Computed values

Within r²SCAN, Nb3Mo5 [Amm2] is found to have a bulk resistivity at room temperature of 5 μΩ-cm.